We ran DFT-r2SCAN on a TiV2C2(0001) slab in No. 166 and found that its work function is 4.65 eV. When the (0001) surface of Y4Rh9Si5 in R-3m is calculated with DFT-r2SCAN, the work function is 2.95 eV. We ran r²SCAN+rVV10 on an AgBiTe(100) slab in No. 12 and found that its work function is 4.44 eV. When the (001) surface of LaSbTe in P4/nmm is calculated with r²SCAN+rVV10, the work function is 5.46 eV. When a Dy2Cu12Ga5(01-12) slab in No. 166 is calculated with DFT-r2SCAN, the work function is 4.00 eV. When the (20-21) surface of C40 TaSi2 in P6422 is calculated with DFT-r2SCAN, the work function is 4.43 eV. When TaSi2 (P6222) is measured, the work function is 4.71 eV (298 K). We ran DFT-PBEsol on the (101) surface plane of W2B (tungsten hemiboride) in No. 140 and found that its work function is 4.47 eV. When a Ra4CoO6(12-32) slab in No. 167 (spin polarisation off) is calculated with r²SCAN+rVV10, the work function is 2.45 eV. We ran r²SCAN+rVV10 on a ThWGe2(210) slab in No. 62 and found that its work function is 4.03 eV. We ran r²SCAN+rVV10 on a SrNi2Sb2(103) slab in No. 139 (spin polarisation off) and found that its work function is 3.91 eV. When a Hf2Ga3Al(151) slab in No. 65 is calculated with DFT-r2SCAN, the work function is 4.10 eV. When the (321) surface of LaAu4 in I4/mmm is calculated with DFT-r2SCAN, the work function is 4.31 eV.